Computed values

| compound | case | functional | remark | quadrupole coupling C_Q of ¹⁷O [MHz] |
|---|---|---|---|---|
| non-crystalline In–Ga–Zn oxide with [In]:[Ga]:[Zn] = 1:4:1 | O atom (bonded to 1 In, 2 Ga and 1 Zn; 3.06 Å from the defect) at interstitial H (charge +1; as a hydroxyl; nearest metals Ga at 2.4 Å, Ga at 2.4 Å, Zn at 2.4 Å, Ga at 2.8 Å and Zn at 3.1 Å) | LAK on r2SCAN geometries | such values missed their lab check; a learned potential made the glass | 2.47 |